First-principles data

1. triclinic Ba3MgAg3 (space group P-1), neutral missing Ba atom (7-fold site), 28-atom host supercell: HSE average DOS within approximately ±0.4 eV of the Fermi level 0.582 states/eV per atom
2. cubic La2NiGa6 (space group Fm-3m), (111) face, 15.3 Å slab: r2SCAN+rVV10 average DOS within approximately ±0.2 eV of the Fermi level 0.364 states/eV per atom
3. bcc Au, Fe at a substitutional site, 1 of 32 replaced: r²SCAN (remark: doubtful: the run may have ended in a false, metastable or unconverged electronic or spin state) average DOS within approximately ±0.4 eV of the Fermi level 0.318 states/eV per atom, DOS spin polarization near EF -15.28 %, cell spin magnetic moment 3.07 μB, maximum spin magnetic moment on a single atom 3.348 μB
4. V3PO7 (space group R3m), (11-20) surface, 8.0 Å film: HSE surface energy per unit area 1.52 J m⁻²
5. trigonal SrYPt2P2 (space group P-3m1): HSE average DOS within approximately ±0.2 eV of the Fermi level 0.157 states/eV per atom
6. monoclinic NbSn2Te3SSe2 (space group Cm): MACE-MPA-0 (machine-learned potential) (remark: doubtful: it includes the strain energy of another functional's geometry) ΔH_mix relative to NbSn2S4Se2 (C2/m) and NbSn2Te4Se2 (C2/m) -21.61 meV atom⁻¹
7. orthorhombic Ti4AlC2O (space group Amm2): HSE calculated band-gap energy 0.00 eV
8. L12 CrPt3 (space group Pm-3m), (311) face, 5.8 Å slab: r²SCAN WF 4.99 eV
9. hexagonal La6IrSn2 (space group P-62m), (10-10) face, 14.7 Å slab: HISS WF 2.47 eV
10. D024 TiPt3 (space group P63/mmc): DFT-LDA average DOS within approximately ±0.4 eV of the Fermi level 0.539 states/eV per atom
11. tetragonal Sc2CoNiGa10 (space group P4/mmm), neutral missing Ga atom (next to 8 Ga and 4 Sc), 28-site supercell, all Δμ = 0 relative to the elemental phases: HSE (remark: doubtful: it includes the strain energy of another functional's geometry) E_f 1.17 eV
12. Mo2SSe2Te, 2D sheet: DFT-LDA (remark: doubtful) VBM depth below vacuum 5.21 eV
13. monoclinic Zr5NbC5 (space group C2/m), (100) face, 14.7 Å slab: r2SCAN+SOC WF 3.32 eV
14. Ga2TeS (space group Cm), Zn substituting for Ga (site 1 of 6), 1 in 18: HSE06+D3(BJ) calculated largest Eg near the Fermi energy 1.018 eV, calculated energy gap between occupied and unoccupied states 0.000 eV
15. monoclinic CuIn2Sn2 (space group C2/c), neutral native Sn interstitial, 30-atom host supercell: GGA-PBEsol largest atomic shift in the host crystal 2.214 Å
16. hexagonal V3Pd4 (space group P6/mmm), neutral O interstitial defect, 28-atom host supercell: BEEF-vdW average DOS within approximately ±0.4 eV of the Fermi level 0.841 states/eV per atom
17. tetragonal Ti2IrRhNi2Al2 (space group P-4m2), Nb substituting for Ti, 1 of 8 replaced: GGA-PBEsol substitution energy E_sub 1.12 eV
18. Sr2TiPd3As4 (space group P-4m2), Ba substituting for Sr, 25% Ba: HSE average DOS within approximately ±0.4 eV of the Fermi level 0.345 states/eV per atom
19. orthorhombic Cs2IrOCl5 (space group Cmcm), (001) face, 12.9 Å slab: HISS net magnetization 0.22 μ_B/atom
20. orthorhombic AgC4N3 (space group Ima2), 2D sheet, 1-layer slab: DFT-LDA directionally averaged hole effective mass (harmonic mean) 1.004 m_0
21. AgCuZnSnTe4 (space group I-4), In substituting for Sn, 1 in 4: r²SCAN calculated energy gap between occupied and unoccupied states 0.000 eV
22. CsAg3Se2 (space group C2/m), (100) surface, 7.6 Å film: r²SCAN surface energy per unit area 0.41 J m⁻²
23. BaCu2GeS4 (space group P3121), neutral S vacancy (site 2 of 2), 24-atom cell, from the pure elements: GGA-PBEsol E_f 1.95 eV
24. tetragonal V7Pt (space group I4/mmm), Nb substituting for vanadium (next to 4 Pt and 10 V), 1 of 28 replaced: r2SCAN+SOC average DOS within approximately ±0.4 eV of the Fermi level 0.859 states/eV per atom